Simulation summary

We ran HSE06, as a correction to r²SCAN+rVV10 on MgO(100) surface (against: CdTe) and found that its ionization energy (HSE06) is 6.09 eV and its E_vac − EC (HSE06) is -0.59 eV. Experimentally, the (100) surface of MgO (Fm-3m) has an ionisation energy of 6.7 eV (rock-salt, (100) face). Experimentally, MgO (Fm-3m) has an electron affinity of 1 eV.
We ran r²SCAN on the (11-1) surface of HfTa11Si24 (C2) and found that its surface energy is 2.1 J/m2.